{"compound": "TaSbBr", "space_group": "P3m1", "method": "rev-vdW-DF2", "average v_F [10⁵ m/s]": 4.799}
{"compound": "Sb2STe2", "system": "sheet, +0.75% biaxial strain in its plane", "method": "LAK", "strain energy per atom [meV per atom]": 0.818, "average in-plane stress (tensile positive) [N/m]": 0.568}
{"compound": "orthorhombic S1 Se1 Te1 Zn3", "space_group": "Imm2", "method": "DFT-LDA", "enthalpy of formation [eV/atom]": -0.53}
{"compound": "trigonal Mo1 Se2 Ta1 Te2", "space_group": "P3m1", "system": "+2.4% biaxial strain in the (0001) plane", "method": "rev-vdW-DF2", "DOS within ~0.2 eV of E_F [states/eV per atom]": 0.529, "strain energy per atom [meV per atom]": 13.41, "average in-plane stress (σ_xx + σ_yy)/2 (tensile > 0) [GPa]": 3.717}
{"compound": "rhombohedral ordered Zn₀.₅Hg₀.₅Te", "space_group": "R3m", "system": "+2% biaxial strain in the (0001) plane", "method": "Stillinger-Weber (force field)", "mean atomic volume [Å^3/atom]": 31.5}
{"compound": "monoclinic Al2 Ga3 In1 N6", "space_group": "Cm", "system": "+1% biaxial strain in the (001) plane", "method": "r2SCAN meta-GGA", "longest Ga–neighbour distance in the first coordination sphere [Å]": 2.015, "perpendicular strain ε_⊥ along the (001) normal [%]": -0.559}
{"compound": "fluorite-type strontium chloride", "system": "-2% biaxial strain in the (001) plane", "method": "DFT (PBEsol)", "remark": "doubtful", "electron band mass [m0]": 0.39}
{"compound": "orthorhombic S1 Se1 Sn1", "space_group": "I2₁2₁2₁", "method": "MACE-MPA-0 (machine-learned potential)", "mean atomic volume [Å^3/atom]": 31.0}
{"compound": "orthorhombic Mo1 Re1 Se8 W2", "space_group": "Pmm2", "method": "DFT-LDA", "calculated band gap [eV]": 0.00}
{"compound": "tetragonal C1 O4 Sn1", "space_group": "I4̄", "system": "-2.4% biaxial strain in the (001) plane", "method": "DFT (PBE)", "strain energy per atom [meV per atom]": 2.102, "average in-plane stress (σ_xx + σ_yy)/2 (tensile > 0) [GPa]": -0.925}
{"compound": "FeCoPtNi", "space_group": "Pmmm", "system": "+2% biaxial strain in the (001) plane, other dimensions held", "method": "DFT (PBEsol)", "DOS within ~0.2 eV of E_F [states/eV per atom]": 0.762, "spin polarization P close to the Fermi level [%]": -51.37, "maximum local spin moment [μ_B]": 2.872, "strain energy per atom [meV per atom]": 14.43, "average in-plane stress (σ_xx + σ_yy)/2 (tensile > 0) [GPa]": 9.581}
{"compound": "GaS (gallium(II) sulfide)", "system": "isolated sheet, +3.6% biaxial strain in its plane", "method": "DFT (PBEsol)", "remark": "without LO-TO splitting", "highest optical phonon frequency at Γ [cm-1]": 338}
{"compound": "monoclinic ordered Zr₀.₅Hf₀.₅GeSi", "space_group": "C2", "system": "-2.25% uniaxial strain along [001]", "method": "r2SCAN meta-GGA", "DOS within ~0.2 eV of E_F [states/eV per atom]": 0.285}
{"compound": "In2PSb", "space_group": "P3m1", "method": "RPBE", "remark": "doubtful", "DOS within ~0.2 eV of E_F [states/eV per atom]": 0.045}
{"compound": "monoclinic Ge6 S1 Se2 Te3", "space_group": "C2", "method": "HSE06@PBE", "calculated direct gap E_g,dir [eV]": 0.627}
{"compound": "tetragonal Li₄NH (lithium nitride hydride)", "space_group": "I4₁/a", "system": "+2% biaxial strain in the (100) plane, other dimensions held", "method": "PBE0@PBE", "calculated band gap [eV]": 3.73}